Simulation summary

formula	symmetry	case	functional	remark	result	measured
Ga$_{2}$AlAs$_{2}$Sb(100) slab	#119	4.2 Å thick film	GGA-PBE	-	surface energy σ 0.4 J m-2	-
Ni$_{2}$Cu$_{3}$(001) slab	#71	12.7 Å thick film	GGA-PBE	doubtful	spin polarization near the Fermi level -23.61 %	-
ordered Zn$_{0.5}$Cd$_{0.5}$In$_{2}$O$_{4}$	#216	-	GGA-PBE	-	computed band gap 1.0 eV	-
SiO$_{2}$ (silicon(IV) oxide)	-	(100)-oriented film, roughly 10 Å in thickness, outermost O sites occupied by S	HSE06@PBE	-	electron affinity (EA) 3.3 eV	-
ferrite (elemental iron)	-	-	r²SCAN	-	density of states within about 0.4 eV of the Fermi energy 0.742 states/eV per atom; spin polarization near the Fermi level -63.21 %; arithmetic mean of the Voigt and Reuss shear moduli 63.25 GPa; VRH-averaged elastic modulus E 169.5 GPa; c$_{11}$ 222.0 GPa; c$_{12}$ 154.2 GPa	shear modulus = 81.6 GPa (bcc), Young's modulus = 197 GPa (refined iron), C11 = 242 GPa (bcc, extrapolated to 0 K), C12 = 136 GPa (single crystal, 300 K)
PtPdSi2	Pmn21	neutral Si vacancy (site 2 of 2), 32-atom cell	GGA-PBE	-	density of states within about 0.4 eV of the Fermi energy 0.251 states/eV per atom	-
omega-phase zirconium(0001) slab	-	11.5 Å thick film	GGA-PBE	-	surface energy σ 2.0 J m-2	Zr (α (hcp), P63/mmc): mean surface energy = 1.9 J/m²
pyrite-type palladium diselenide	-	Cl$_\text{Se}$, x_Cl = 6.25%	GGA-PBE	-	density of states within about 0.4 eV of the Fermi energy 0.561 states/eV per atom	-
thenardite (Na2SO4)	Fddd	F substituting for O, 1 in 16	GGA-PBEsol	-	cell spin magnetic moment 1 Bohr magnetons; maximum local spin moment 0.156 Bohr magnetons	-
orthorhombic palladium monogermanide(010) slab	-	5.4 Å thick film	GGA-PBEsol	-	average nearest-neighbor distance ⟨d$_{NN}$⟩ 2.455 angstrom; slab thickness d between the centres of the outermost atoms 3.398 angstrom; shortest interatomic distance d$_{min}$ 2.451 angstrom	-
tiemannite (mercury(II) selenide)	-	(110) facet, 11.1 Å thick film	GGA-PBE	-	electron affinity (EA) 5.0 eV	-
Sn$_{3}$CGe$_{2}$(11$\bar{2}$0) slab	#156	4.1 Å thick film	GGA-PBE	-	computed minimum direct band gap 0.614 eV	-
HfNbC$_{2}$(110) slab	#123	9.1 Å thick film	LDA	-	density of states within about 0.2 eV of the Fermi energy 0.240 states/eV per atom	-
ordered Li$_{0.5}$Na$_{0.5}$Cl$_{0.5}$Br$_{0.5}$	#160	S$_\text{Br}$, biaxial ε$_{∥}$ = -1.5% on (0001), doping level 1/7	optB86b-vdW	-	cell spin magnetic moment 1 Bohr magnetons; maximum local spin moment 0.418 Bohr magnetons	-
In5GaPAs5	P3m1	neutral As-on-In antisite (site 5 of 5), 36-atom cell	r²SCAN	-	average outward displacement of the defect's nearest neighbors -0.014 angstrom; max. displacement of host atoms 0.025 angstrom	-
HfTaNbC$_{3}$(11$\bar{2}$0) slab	#156	6.4 Å thick film	GGA-PBEsol	-	surface energy σ 3.7 J m-2	-